DFT results

| crystal | symmetry | system | method | remark | formation enthalpy [eV atom⁻¹] | experiment |
|---|---|---|---|---|---|---|
| In3Ga2Sb4As | I-4m2, No. 119 | - | r2SCAN | - | -0.25 | - |
| UAgSi | P63/mmc | - | r2SCAN | doubtful | -0.09 | - |
| La4As2SbBi | P2/m, No. 10 | - | AM05 | doubtful: it includes the strain energy of another functional's geometry | -1.32 | - |
| W3Ru2 | R-3m | - | PBEsol | - | 0.25 | - |
| Lu4BiSbS4 | P4/mmm, No. 123 | - | MACE-MPA-0 (machine-learned potential) | doubtful: it relaxed to a cell whose proportions differ from the given one's by over 8% | -1.17 | - |
| LuCuSSe | C2/m, No. 12 | - | PBEsol | - | -1.28 | - |
| Ta3W2Mo | Cmmm, No. 65 | - | optB88-vdW | doubtful: it includes the strain energy of another functional's geometry | -0.13 | - |
| Pb4SSe2Te | Imma, No. 74 | Imma order with 46% unlike pairs | WC | doubtful: it includes the strain energy of another functional's geometry | -0.52 | - |
| GaAlNSb | P3m1, No. 156 | - | PBEsol | - | -0.15 | - |
| rutile-type zirconium(IV) oxide | - | - | MACE-MPA-0 (machine-learned potential) | - | -3.48 | ZrO2 (baddeleyite, P21/c): formation enthalpy = -1100.6 kJ/mol |
| Sc2CuAl3 | P3m1, No. 156 | - | PET-OMAD-S (machine-learned potential) | - | -0.43 | - |
| NaSbSeTe | R3m, No. 160 | - | PET-OMAD-S (machine-learned potential) | - | -0.52 | - |
| Pb2AlTaO6 | R-3 | - | LDA | doubtful: it includes the strain energy of another functional's geometry | -2.52 | - |
| Ba2Ir2Al7Cd | P2/m, No. 10 | - | MACE-MPA-0 (machine-learned potential) | - | -0.42 | - |
| Mn3Co2IrSi6 | C2/m, No. 12 | - | LDA | doubtful: it includes the strain energy of another functional's geometry | -0.55 | - |
| LiIrGe2O6 | R3, No. 146 | - | MACE-MPA-0 (machine-learned potential) | - | -1.46 | - |
| Cd2PtO4 | Cmmm, No. 65 | - | LDA | doubtful: it includes the strain energy of another functional's geometry | -1.09 | - |
| Mn2CoMg | F-43m, No. 216 | - | WC | not the ground state; doubtful: it includes the strain energy of another functional's geometry | 0.37 | - |
| LiLa2AgO2Te2 | P-4m2, No. 115 | - | HSE06 | - | -2.28 | - |
| Hf3Zr2VN6 | P3m1, No. 156 | - | LDA | doubtful: it includes the strain energy of another functional's geometry | -1.93 | - |
| InGa2AlSb4 | Ama2, No. 40 | - | PBEsol | - | -0.09 | - |
| ZrTaSe2Te2 | P-3m1 | - | rVV10 | - | -0.78 | - |
| KRuS3 | R-3m, No. 166 | - | MACE-MPA-0 (machine-learned potential) | - | -0.46 | - |
| TaV2Ni6Hg3 | Cmmm | - | PET-OMat-S (machine-learned potential) | - | 0.00 | - |